| Compound | System | Method | Remark | Quadrupole coupling C_Q of ¹⁷O [MHz] |
|---|---|---|---|---|
| a-InGaZnO₄ | O atom (bonded to 2 In, 1 Ga and 2 Zn; 3.01 Å from the defect) at an O vacancy (charge 0; the missing O was bonded to 1 In, 1 Ga and 2 Zn; nearest metals In at 1.7 Å, Zn at 1.9 Å, Zn at 2.1 Å, Ga at 2.6 Å and In at 3.3 Å) | HSE06 on r2SCAN geometries | such values missed their lab check; a learned potential made the glass | 1.40 |